Pt5TlSi (P4/mmm)
functional: r2SCAN meta-GGA
RMS Fermi velocity vF,rms: 5.39 10⁵ m/s

orthorhombic platinum monosilicide
functional: r2SCAN meta-GGA
RMS Fermi velocity vF,rms: 7.84 10⁵ m/s